TiCrNiAl (space group F-43m), uniaxial strain ε = +2.4% along [001] by WC -> electronic density of states near the Fermi level (within about 0.2 eV) 1.723 states/eV per atom, average electron speed at the Fermi level 1.322 10⁵ m/s, spin polarization near EF -61.37 %, maximum local spin moment 1.484 Bohr magnetons